Calculated properties

[r2SCAN] La1 Pd1 Si1 (I41md): single-crystal elastic constant C11 = 145 GPa, single-crystal elastic constant C12 = 65.5 GPa, single-crystal elastic constant C13 = 77.4 GPa, single-crystal elastic constant C33 = 164 GPa, single-crystal elastic constant C44 = 28.5 GPa, single-crystal elastic constant C66 = 31.9 GPa
[r2SCAN shifted to the HSE06 gap + spin-orbit coupling] Bi2 O3 (Pbcn): long-wavelength refractive index = 2.40, ε_∞ = 5.76, n(589 nm) = 2.54, optical anisotropy Δn in the long-wavelength limit = 0.198, Δn at 589 nm = 0.238, Abbe value = 13; vs observed: Bi2 O3 (P21/c): refractive index = 2.45 (at 589 nm)
[r2SCAN] Zr6ZnIn5 (Cmmm): electron occupation of the 5p subshell per indium atom = 2.4, mean energy of the filled indium 5p states measured from the Fermi level = -2.69 eV
[r2SCAN] H3 O9 P3 Sb2 (P-1): electron occupation of the 5s subshell per antimony atom = 1.6, centre of gravity of the occupied Sb 5s states with respect to the top of the valence band = -5.84 eV, electron occupation of the 5p subshell per antimony atom = 1.4, centre of gravity of the occupied Sb 5p states with respect to the top of the valence band = -4.38 eV, electron occupation of the 1s subshell per hydrogen atom = 1.0, centre of gravity of the occupied H 1s states with respect to the top of the valence band = -4.52 eV